Calculated properties

r2SCAN predicts that hexagonal TiWP (P-62m) has a resistivity times mean free path along worst axis of 39.3 ×10⁻¹⁶ Ω m². r2SCAN predicts that tetragonal CaPd3 (I4/mmm) has a resistivity times mean free path along worst axis of 36.4 ×10⁻¹⁶ Ω m². r2SCAN gives Sc6Pt5Ag (Immm) a resistivity times mean free path along worst axis of 12.4 ×10⁻¹⁶ Ω m². r2SCAN+rVV10 predicts that tetragonal LaIn2Bi (P4/mmm) has a resistivity times mean free path along worst axis of 13.4 ×10⁻¹⁶ Ω m². r2SCAN gives Hf10Ga6C (P-31m) a resistivity times mean free path along worst axis of 36.6 ×10⁻¹⁶ Ω m². r2SCAN predicts that orthorhombic Nb3Ru2Ir (Cmmm) has a resistivity times mean free path along worst axis of 7.47 ×10⁻¹⁶ Ω m². r2SCAN predicts that Y3GeSe2 (P-3m1) has a resistivity times mean free path along worst axis of 26.6 ×10⁻¹⁶ Ω m². r2SCAN gives orthorhombic LuTaB4 (Immm) a resistivity times mean free path along worst axis of 22.2 ×10⁻¹⁶ Ω m².